Relaxed structures from a DFT study of W on Zr's site at the coherent twin boundary through the cations on (111) in ZrN (Fm-3m)

They can include metastable forms and reference structures, such as a clean host or a free molecule. Learned potentials proposed many of the starting structures, and made any amorphous part.

A guest at one site (N126WZr125), relaxed in r2SCAN:
252
Lattice="9.7285 0 0 -4.8643 8.4252 0 0 0 37.2119" pbc="T T T"
Zr 1.613 0.932 1.285
Zr 4.872 0.932 1.285
Zr 8.107 0.923 1.282
Zr -0.01 3.75 1.276
Zr 3.243 3.754 1.285
Zr 6.495 3.75 1.276
Zr -1.621 6.542 1.276
Zr 1.633 6.56 1.282
Zr 4.852 6.56 1.282
N 0.015 1.886 2.604
N 3.243 1.872 2.586
N 6.47 1.886 2.604
N -1.621 4.681 2.612
N 1.617 4.661 2.604
N 4.869 4.661 2.604
N -3.223 7.495 2.604
N -0.02 7.495 2.604
N 3.243 7.489 2.622
Zr 8.107 2.795 3.909
Zr 0.012 5.624 3.909
Zr 3.243 5.619 3.904
Zr 6.474 5.624 3.909
Zr 1.623 8.424 3.904
Zr 4.862 8.424 3.904
Zr 3.243 0.039 3.969
Zr 1.655 2.789 3.969
Zr 4.831 2.789 3.969
N 1.564 0.903 5.253
N 4.922 0.903 5.253
N 8.107 0.946 5.27
N 0.004 3.742 5.263
N 6.482 3.742 5.263
N 3.243 3.811 5.253
N 1.613 6.548 5.27
N 4.872 6.548 5.27
N -1.621 6.557 5.263
W 3.243 1.872 6.32
Zr 0.032 1.876 6.586
Zr 6.454 1.876 6.586
Zr -1.621 4.681 6.573
Zr 1.634 4.651 6.586
Zr 4.851 4.651 6.586
Zr -3.224 7.515 6.586
Zr -0.019 7.515 6.586
Zr 3.243 7.489 6.558
N 0.005 0.003 7.843
N 6.481 0.003 7.843
N 3.243 0.08 7.805
N 1.691 2.768 7.805
N 4.795 2.768 7.805
N 8.107 2.797 7.833
N 0.01 5.623 7.833
N 3.243 5.612 7.843
N 6.476 5.623 7.833
Zr 1.633 0.943 9.232
Zr 4.852 0.943 9.232
Zr 8.107 0.935 9.237
Zr -0.008 3.749 9.244
Zr 3.243 3.731 9.232
Zr 6.494 3.749 9.244
Zr -1.621 6.543 9.244
Zr 1.623 6.554 9.237
Zr 4.863 6.554 9.237
N 0.002 0.001 10.644
N 6.484 0.001 10.644
N -1.621 2.814 10.639
N 1.614 2.813 10.629
N 4.871 2.813 10.629
N -3.238 5.614 10.639
N -0.005 5.614 10.639
N 3.243 5.615 10.644
N -1.621 8.417 10.629
Zr 0.002 1.871 11.912
Zr 3.243 1.872 11.91
Zr 6.484 1.871 11.912
Zr -1.621 4.681 11.938
Zr 1.623 4.679 11.912
Zr 4.863 4.679 11.912
Zr -3.243 7.491 11.912
Zr 0 7.491 11.912
Zr 3.243 7.489 11.926
N 1.622 0.937 13.227
N 4.864 0.937 13.227
N 8.107 0.938 13.225
N 0.003 3.743 13.227
N 3.243 3.744 13.227
N 6.482 3.743 13.227
N -1.621 6.557 13.227
N 1.62 6.552 13.225
N 4.866 6.552 13.225
Zr 0 0 14.58
Zr 6.485 0 14.58
Zr 1.618 2.81 14.58
Zr 4.868 2.81 14.58
Zr 8.107 2.804 14.581
Zr 0.003 5.619 14.581
Zr 3.243 5.616 14.58
Zr 6.482 5.619 14.581
Zr -1.621 8.421 14.58
N 0.001 1.872 15.903
N 3.243 1.872 15.896
N 6.485 1.872 15.903
N -1.621 4.681 15.901
N 1.622 4.68 15.903
N 4.863 4.68 15.903
N -3.243 7.49 15.903
N 0 7.49 15.903
N 3.243 7.489 15.901
Zr 1.623 0.937 17.214
Zr 4.863 0.937 17.214
Zr 8.107 0.937 17.213
Zr 0 3.744 17.216
Zr 3.243 3.743 17.214
Zr 6.485 3.744 17.216
Zr -1.621 6.553 17.216
Zr 1.62 6.552 17.213
Zr 4.865 6.552 17.213
N -0.001 0 18.543
N 3.243 0.001 18.545
N 6.486 0 18.543
N -1.621 2.809 18.545
N 1.622 2.808 18.545
N 4.864 2.808 18.545
N -3.242 5.617 18.545
N 0 5.617 18.545
N 3.243 5.618 18.543
Zr 0 1.871 19.875
Zr 3.243 1.872 19.873
Zr 6.486 1.871 19.875
Zr -1.621 4.681 19.874
Zr 1.622 4.681 19.875
Zr 4.863 4.681 19.875
Zr -3.244 7.489 19.875
Zr 0.001 7.489 19.875
Zr 3.243 7.489 19.876
N 1.622 0.937 21.188
N 4.863 0.937 21.188
N 8.107 0.937 21.189
N 0 3.745 21.187
N 3.243 3.743 21.188
N 6.486 3.745 21.187
N -1.621 6.552 21.187
N 1.621 6.552 21.189
N 4.865 6.552 21.189
Zr -0.001 0 22.509
Zr 3.243 0 22.51
Zr 6.486 0 22.509
Zr -1.621 2.809 22.511
Zr 1.622 2.808 22.51
Zr 4.864 2.808 22.51
Zr -3.242 5.616 22.511
Zr -0.001 5.616 22.511
Zr 3.243 5.617 22.509
N 0.001 1.871 23.863
N 3.243 1.872 23.863
N 6.485 1.871 23.863
N -1.621 4.681 23.863
N 1.623 4.681 23.863
N 4.863 4.681 23.863
N -3.243 7.49 23.863
N 0.001 7.49 23.863
N 3.243 7.489 23.863
Zr 1.622 0.936 25.173
Zr 4.864 0.936 25.173
Zr 8.107 0.937 25.171
Zr -0.001 3.745 25.171
Zr 3.243 3.744 25.173
Zr 6.486 3.745 25.171
Zr -1.621 6.552 25.171
Zr 1.621 6.553 25.171
Zr 4.865 6.553 25.171
N 6.487 -0.001 26.452
N 9.728 -0.001 26.452
N -1.621 2.808 26.454
N 1.621 2.809 26.452
N 4.865 2.809 26.452
N -3.243 5.617 26.454
N 0 5.617 26.454
N 3.243 5.618 26.452
N -1.621 8.424 26.452
Zr 0.001 1.872 27.856
Zr 3.243 1.872 27.856
Zr 6.485 1.872 27.856
Zr -1.621 4.681 27.857
Zr 1.622 4.68 27.856
Zr 4.864 4.68 27.856
Zr -3.242 7.49 27.856
Zr -0.001 7.49 27.856
Zr 3.243 7.489 27.857
N 0.001 0.001 29.259
N 3.243 0.002 29.259
N 6.485 0.001 29.259
N -1.621 2.808 29.262
N 1.623 2.807 29.259
N 4.863 2.807 29.259
N -3.243 5.617 29.262
N 0 5.617 29.262
N 3.243 5.615 29.259
Zr 1.62 0.935 30.543
Zr 4.866 0.935 30.543
Zr 8.107 0.934 30.536
Zr 0.002 3.743 30.537
Zr 3.243 3.746 30.543
Zr 6.484 3.743 30.537
Zr -1.621 6.555 30.537
Zr 1.624 6.554 30.536
Zr 4.862 6.554 30.536
N -0.001 1.878 31.849
N 3.243 1.872 31.842
N 6.487 1.878 31.849
N 1.616 4.679 31.849
N 4.87 4.679 31.849
N -3.238 7.485 31.849
N -0.004 7.485 31.849
N 3.243 7.489 31.848
N -1.621 4.681 31.851
Zr 0 0 33.199
Zr 3.243 0.008 33.205
Zr 6.486 0 33.199
Zr 1.629 2.804 33.205
Zr 4.857 2.804 33.205
Zr 8.107 2.802 33.203
Zr 0.005 5.62 33.203
Zr 3.243 5.617 33.199
Zr 6.48 5.62 33.203
N 1.615 0.933 34.526
N 4.87 0.933 34.526
N 8.107 0.934 34.528
N -0.004 3.747 34.516
N 6.49 3.747 34.516
N 3.243 3.752 34.526
N -1.621 6.548 34.516
N 1.624 6.554 34.528
N 4.862 6.554 34.528
Zr 0.002 1.879 35.839
Zr 3.243 1.872 35.832
Zr 6.484 1.879 35.839
Zr -1.621 4.681 35.845
Zr 1.616 4.676 35.839
Zr 4.869 4.676 35.839
Zr -3.236 7.487 35.839
Zr -0.007 7.487 35.839
Zr 3.243 7.489 35.836
N 0.001 0 37.153
N 3.243 0.004 37.176
N 6.485 0 37.153
N 1.625 2.806 37.176
N 4.861 2.806 37.176
N 8.107 2.797 37.169
N 0.01 5.622 37.169
N 3.243 5.616 37.153
N 6.476 5.622 37.169

A guest at one site (N126WZr125), relaxed in r2SCAN:
252
Lattice="9.7285 0 0 -4.8643 8.4252 0 0 0 37.2119" pbc="T T T"
Zr 1.614 0.932 1.29
Zr 4.864 0.937 1.285
Zr 8.115 0.932 1.29
Zr 3.244 3.744 1.285
Zr 6.485 3.744 1.285
Zr 0 3.773 1.272
Zr -1.597 6.539 1.272
Zr 1.597 6.539 1.272
Zr 4.864 6.562 1.29
N 0 1.83 2.608
N 3.238 1.87 2.596
N 6.49 1.87 2.596
N -1.634 4.673 2.606
N 1.634 4.673 2.606
N 4.864 4.686 2.596
N -3.28 7.51 2.608
N 0 7.504 2.606
N 3.28 7.51 2.608
Zr -1.602 2.781 3.897
Zr 1.602 2.781 3.897
Zr 4.864 2.808 3.91
Zr -3.257 5.647 3.897
Zr 0 5.617 3.902
Zr 3.257 5.647 3.897
Zr -1.655 8.422 3.897
Zr 1.655 8.422 3.897
W 0 0 4.038
N 4.864 0.93 5.246
N 1.655 0.955 5.247
N 8.074 0.955 5.247
N 3.237 3.748 5.246
N 6.491 3.748 5.246
N 4.864 6.514 5.247
N 0 3.742 5.25
N -1.623 6.554 5.25
N 1.623 6.554 5.25
Zr 0 1.843 6.512
Zr -3.268 7.503 6.512
Zr 3.268 7.503 6.512
Zr 3.237 1.869 6.576
Zr 6.492 1.869 6.576
Zr -1.625 4.679 6.562
Zr 1.625 4.679 6.562
Zr 4.864 4.687 6.576
Zr 0 7.493 6.562
N 0 0 7.833
N -1.611 2.801 7.83
N 1.611 2.801 7.83
N 4.864 2.808 7.815
N -3.244 5.63 7.83
N 0 5.617 7.832
N 3.244 5.63 7.83
N -1.633 8.42 7.83
N 1.633 8.42 7.83
Zr 1.621 0.936 9.233
Zr 4.864 0.932 9.237
Zr 8.108 0.936 9.233
Zr 0 3.745 9.235
Zr 3.239 3.747 9.237
Zr 6.49 3.747 9.237
Zr -1.621 6.553 9.235
Zr 1.621 6.553 9.235
Zr 4.864 6.553 9.233
N 0 0 10.64
N 3.244 0.003 10.639
N 6.485 0.003 10.639
N 1.624 2.808 10.639
N 4.864 2.808 10.633
N 8.104 2.808 10.639
N 0 5.617 10.639
N 3.245 5.615 10.639
N 6.484 5.615 10.639
Zr 0 1.873 11.915
Zr 3.243 1.872 11.92
Zr 6.486 1.872 11.92
Zr -1.62 4.681 11.919
Zr 1.62 4.681 11.919
Zr 4.864 4.681 11.92
Zr -3.243 7.489 11.915
Zr 0 7.488 11.919
Zr 3.243 7.489 11.915
N 1.62 0.935 13.227
N 4.864 0.935 13.227
N 8.108 0.935 13.227
N 0 3.743 13.227
N 3.242 3.745 13.227
N 6.487 3.745 13.227
N -1.622 6.553 13.227
N 1.622 6.553 13.227
N 4.864 6.554 13.227
Zr 0 0 14.582
Zr 3.243 0 14.581
Zr 6.485 0 14.581
Zr -1.622 2.809 14.581
Zr 1.622 2.809 14.581
Zr 4.864 2.808 14.58
Zr -3.243 5.616 14.581
Zr 0 5.617 14.58
Zr 3.243 5.616 14.581
N 0 1.873 15.902
N 3.243 1.872 15.903
N 6.486 1.872 15.903
N -1.621 4.681 15.903
N 1.621 4.681 15.903
N 4.864 4.681 15.903
N -3.243 7.489 15.902
N 0 7.489 15.903
N 3.243 7.489 15.902
Zr 1.621 0.936 17.216
Zr 4.864 0.937 17.217
Zr 8.108 0.936 17.216
Zr 0 3.744 17.216
Zr 3.243 3.744 17.217
Zr 6.485 3.744 17.217
Zr -1.622 6.553 17.216
Zr 1.622 6.553 17.216
Zr 4.864 6.554 17.216
N 0 0 18.547
N 3.242 0.001 18.546
N 6.486 0.001 18.546
N -1.622 2.808 18.546
N 1.622 2.808 18.546
N 4.864 2.808 18.547
N -3.244 5.617 18.546
N 0 5.617 18.544
N 3.244 5.617 18.546
Zr 0 1.873 19.876
Zr 3.243 1.872 19.876
Zr 6.486 1.872 19.876
Zr -1.62 4.682 19.876
Zr 1.62 4.682 19.876
Zr 4.864 4.681 19.876
Zr -3.242 7.489 19.876
Zr 0 7.487 19.876
Zr 3.242 7.489 19.876
N 1.621 0.936 21.189
N 4.864 0.937 21.188
N 8.108 0.936 21.189
N 0 3.743 21.191
N 3.243 3.744 21.188
N 6.485 3.744 21.188
N -1.622 6.553 21.191
N 1.622 6.553 21.191
N 4.864 6.554 21.189
Zr 0 0 22.512
Zr 3.243 0.001 22.511
Zr 6.485 0.001 22.511
Zr -1.622 2.808 22.511
Zr 1.622 2.808 22.511
Zr 4.864 2.808 22.513
Zr -3.243 5.616 22.511
Zr 0 5.617 22.51
Zr 3.243 5.616 22.511
N 0 1.873 23.864
N 3.242 1.872 23.865
N 6.487 1.872 23.865
N -1.621 4.681 23.864
N 1.621 4.681 23.864
N 4.864 4.682 23.865
N -3.243 7.489 23.864
N 0 7.488 23.864
N 3.243 7.489 23.864
Zr 1.621 0.936 25.175
Zr 4.864 0.936 25.173
Zr 8.107 0.936 25.175
Zr 0 3.745 25.174
Zr 3.243 3.744 25.173
Zr 6.485 3.744 25.173
Zr -1.621 6.553 25.174
Zr 1.621 6.553 25.174
Zr 4.864 6.553 25.175
N 0 0 26.452
N 3.243 0 26.454
N 6.485 0 26.454
N -1.622 2.809 26.454
N 1.622 2.809 26.454
N 4.864 2.808 26.456
N -3.243 5.616 26.454
N 0 5.617 26.455
N 3.243 5.616 26.454
Zr 0 1.872 27.856
Zr 3.242 1.872 27.857
Zr 6.486 1.872 27.857
Zr -1.622 4.68 27.857
Zr 1.622 4.68 27.857
Zr 4.864 4.681 27.857
Zr -3.243 7.489 27.856
Zr 0 7.489 27.857
Zr 3.243 7.489 27.856
N 0 0 29.259
N 3.242 0 29.26
N 6.487 0 29.26
N -1.621 2.807 29.26
N 1.621 2.807 29.26
N 4.864 2.808 29.264
N -3.244 5.618 29.26
N 0 5.617 29.262
N 3.244 5.618 29.26
Zr 1.621 0.936 30.542
Zr 4.864 0.932 30.539
Zr 8.107 0.936 30.542
Zr 0 3.747 30.543
Zr 3.24 3.746 30.539
Zr 6.489 3.746 30.539
Zr -1.619 6.552 30.543
Zr 1.619 6.552 30.543
Zr 4.864 6.553 30.542
N 0 1.872 31.848
N -3.243 7.489 31.848
N 3.243 7.489 31.848
N 3.246 1.874 31.851
N 6.482 1.874 31.851
N -1.628 4.677 31.85
N 1.628 4.677 31.85
N 4.864 4.677 31.851
N 0 7.496 31.85
Zr 0 0 33.209
Zr -1.617 2.809 33.204
Zr 1.617 2.809 33.204
Zr 4.864 2.808 33.206
Zr -3.24 5.62 33.204
Zr 0 5.617 33.188
Zr 3.24 5.62 33.204
Zr -1.623 8.421 33.204
Zr 1.623 8.421 33.204
N 1.625 0.938 34.524
N 4.864 0.934 34.52
N 8.103 0.938 34.524
N 0 3.747 34.531
N 3.241 3.746 34.52
N 6.488 3.746 34.52
N 4.864 6.548 34.524
N -1.619 6.552 34.531
N 1.619 6.552 34.531
Zr 0 1.863 35.839
Zr 3.243 1.872 35.837
Zr 6.485 1.872 35.837
Zr -1.625 4.678 35.845
Zr 1.625 4.678 35.845
Zr 4.864 4.68 35.837
Zr -3.251 7.494 35.839
Zr 0 7.493 35.845
Zr 3.251 7.494 35.839
N 0 0 37.172
N -1.615 2.804 37.172
N 1.615 2.804 37.172
N 4.864 2.808 37.165
N -3.244 5.625 37.172
N 0 5.617 37.151
N 3.244 5.625 37.172
N -1.629 8.422 37.172
N 1.629 8.422 37.172

A guest at one site (N126WZr125), relaxed in r2SCAN:
252
Lattice="9.7285 0 0 -4.8643 8.4252 0 0 0 37.2119" pbc="T T T"
W 1.621 0.936 1.229
Zr 4.829 0.936 1.278
Zr 8.143 0.936 1.278
Zr 0.018 3.714 1.278
Zr 3.225 3.714 1.278
Zr 6.486 3.745 1.278
Zr -1.639 6.584 1.278
Zr 1.621 6.553 1.269
Zr 4.882 6.584 1.278
N 0.015 1.864 2.582
N 3.228 1.864 2.582
N 6.486 1.859 2.565
N -1.61 4.687 2.565
N 1.621 4.677 2.581
N 4.853 4.687 2.565
N -3.243 7.506 2.582
N -0.003 7.491 2.581
N 3.246 7.491 2.581
Zr 0.014 0.008 3.878
Zr 3.229 0.008 3.878
Zr 6.486 0.002 3.897
Zr 1.621 2.792 3.878
Zr 4.891 2.824 3.911
Zr 8.08 2.824 3.911
Zr -0.002 5.616 3.897
Zr 3.245 5.616 3.897
Zr 6.486 5.586 3.911
N 1.621 0.936 5.246
N 4.849 0.93 5.243
N 8.122 0.93 5.243
N 0.013 3.735 5.243
N 3.23 3.735 5.243
N -1.623 6.569 5.243
N 4.866 6.569 5.243
N 6.486 3.745 5.253
N 1.621 6.553 5.251
Zr 6.486 1.88 6.545
Zr -1.628 4.677 6.545
Zr 4.871 4.677 6.545
Zr 0.002 1.871 6.557
Zr 3.241 1.871 6.557
Zr 1.621 4.686 6.564
Zr -3.243 7.491 6.557
Zr 0.005 7.486 6.564
Zr 3.238 7.486 6.564
N 3.244 -0.001 7.835
N 6.486 0.004 7.837
N 9.728 -0.001 7.835
N -1.622 2.809 7.84
N 1.621 2.809 7.835
N 4.865 2.809 7.84
N -3.243 5.616 7.84
N -0.003 5.615 7.837
N 3.246 5.615 7.837
Zr 1.621 0.936 9.241
Zr 4.864 0.937 9.24
Zr 8.107 0.937 9.24
Zr -0.001 3.744 9.24
Zr 3.244 3.744 9.24
Zr 6.486 3.745 9.246
Zr -1.622 6.552 9.24
Zr 1.621 6.553 9.243
Zr 4.865 6.552 9.24
N -1.62 2.808 10.643
N 1.621 2.811 10.643
N 4.863 2.808 10.643
N -3.243 5.618 10.643
N 0.002 5.618 10.644
N 3.241 5.618 10.644
N -1.62 8.424 10.643
N 1.621 8.423 10.644
N 4.862 8.424 10.643
Zr 0 1.872 11.922
Zr 3.243 1.872 11.922
Zr 6.486 1.872 11.921
Zr -1.622 4.681 11.921
Zr 1.621 4.68 11.925
Zr 4.864 4.681 11.921
Zr -3.243 7.489 11.922
Zr 0 7.489 11.925
Zr 3.243 7.489 11.925
N 1.621 0.936 13.232
N 4.864 0.937 13.232
N 8.107 0.937 13.232
N -0.001 3.744 13.232
N 3.243 3.744 13.232
N 6.486 3.745 13.233
N -1.622 6.552 13.232
N 1.621 6.553 13.233
N 4.865 6.552 13.232
Zr 0 0 14.586
Zr 3.243 0 14.586
Zr 6.486 0 14.587
Zr -1.621 2.808 14.586
Zr 1.621 2.809 14.586
Zr 4.864 2.808 14.586
Zr -3.243 5.617 14.586
Zr 0 5.617 14.587
Zr 3.243 5.617 14.587
N 0.001 1.872 15.907
N 3.242 1.872 15.907
N 6.486 1.872 15.907
N -1.622 4.681 15.907
N 1.621 4.68 15.908
N 4.864 4.681 15.907
N -3.243 7.49 15.907
N -0.001 7.489 15.908
N 3.243 7.489 15.908
Zr 1.621 0.936 17.22
Zr 4.865 0.936 17.22
Zr 8.106 0.936 17.22
Zr 0 3.745 17.22
Zr 3.243 3.745 17.22
Zr 6.486 3.745 17.219
Zr -1.621 6.552 17.22
Zr 1.621 6.553 17.22
Zr 4.864 6.552 17.22
N 0 0 18.55
N 3.243 0 18.55
N 1.621 2.808 18.55
N 6.486 0 18.551
N -1.622 2.809 18.551
N 4.864 2.809 18.551
N -3.243 5.617 18.551
N 0 5.617 18.551
N 3.243 5.617 18.551
Zr 0 1.872 19.88
Zr 3.242 1.872 19.88
Zr 6.486 1.872 19.881
Zr -1.622 4.681 19.881
Zr 1.621 4.68 19.881
Zr 4.864 4.681 19.881
Zr -3.243 7.489 19.88
Zr -0.001 7.489 19.881
Zr 3.243 7.489 19.881
N 1.621 0.936 21.194
N 4.865 0.936 21.194
N 8.107 0.936 21.194
N 0 3.745 21.194
N 3.243 3.745 21.194
N 6.486 3.745 21.194
N -1.622 6.552 21.194
N 1.621 6.553 21.193
N 4.864 6.552 21.194
Zr 0 0 22.515
Zr 3.243 0 22.515
Zr 6.486 0 22.516
Zr -1.621 2.808 22.516
Zr 1.621 2.809 22.515
Zr 4.864 2.808 22.516
Zr -3.243 5.617 22.516
Zr 0 5.617 22.516
Zr 3.242 5.617 22.516
N 0 1.872 23.868
N 3.242 1.872 23.868
N 6.486 1.873 23.868
N -1.622 4.68 23.868
N 1.621 4.681 23.869
N 4.865 4.68 23.868
N -3.243 7.489 23.868
N 0 7.489 23.869
N 3.243 7.489 23.869
Zr 1.621 0.936 25.177
Zr 4.864 0.937 25.177
Zr 8.107 0.937 25.177
Zr 0 3.744 25.177
Zr 3.243 3.744 25.177
Zr 6.486 3.745 25.179
Zr -1.622 6.553 25.177
Zr 1.621 6.553 25.178
Zr 4.865 6.553 25.177
N 0 0 26.458
N 3.243 0 26.458
N -1.621 2.808 26.458
N 1.621 2.808 26.458
N 4.864 2.808 26.458
N -3.243 5.617 26.458
N 0.001 5.617 26.458
N 3.242 5.617 26.458
N 1.621 8.424 26.458
Zr 0 1.872 27.861
Zr 3.243 1.872 27.861
Zr 6.486 1.872 27.861
Zr -1.621 4.681 27.861
Zr 1.621 4.679 27.862
Zr 4.864 4.681 27.861
Zr -3.243 7.489 27.861
Zr -0.001 7.49 27.862
Zr 3.244 7.49 27.862
N 6.486 0 29.266
N 1.621 2.81 29.265
N 4.866 2.809 29.262
N 8.106 2.809 29.262
N 0 5.617 29.266
N 3.243 5.617 29.266
N 6.486 5.615 29.262
N -1.62 8.424 29.265
N 4.863 8.424 29.265
Zr 1.621 0.936 30.54
Zr 4.863 0.94 30.546
Zr 8.108 0.94 30.546
Zr -0.003 3.742 30.546
Zr 3.246 3.742 30.546
Zr -1.625 6.552 30.546
Zr 1.621 6.553 30.535
Zr 4.868 6.552 30.546
Zr 6.486 3.745 30.552
N 0 1.872 31.856
N 3.243 1.872 31.856
N 6.486 1.863 31.852
N -1.614 4.685 31.852
N 1.621 4.685 31.85
N 4.857 4.685 31.852
N -3.243 7.489 31.856
N 0.004 7.487 31.85
N 3.239 7.487 31.85
Zr 0.005 0.003 33.208
Zr 3.238 0.003 33.208
Zr 6.486 0.001 33.209
Zr 1.621 2.803 33.208
Zr 4.872 2.813 33.204
Zr 8.099 2.813 33.204
Zr -0.001 5.616 33.209
Zr 3.243 5.616 33.209
Zr 6.486 5.608 33.204
N 1.621 0.936 34.535
N 4.852 0.941 34.531
N 8.12 0.941 34.531
N 0.002 3.731 34.531
N 3.241 3.731 34.531
N 6.486 3.745 34.53
N -1.632 6.561 34.531
N 1.621 6.553 34.534
N 4.875 6.561 34.531
Zr 6.486 1.87 35.835
Zr -1.619 4.682 35.835
Zr 1.621 4.691 35.825
Zr 4.862 4.682 35.835
Zr 0.009 7.484 35.825
Zr 3.234 7.484 35.825
Zr 0.017 1.862 35.863
Zr 3.225 1.862 35.863
Zr -3.243 7.509 35.863
N 6.486 0.009 37.173
N -1.618 2.807 37.164
N 1.621 2.814 37.159
N 4.861 2.807 37.164
N -3.243 5.62 37.164
N -0.008 5.612 37.173
N 3.25 5.612 37.173
N -1.616 8.422 37.159
N 4.859 8.422 37.159
